Q: What does HSE06 hybrid DFT give for CuAuIn₄ in I422 (remark: doubtful)?
A: The energy of mixing from AuIn2 and CuIn2 in the I4/mcm structure is -8.373 meV/atom.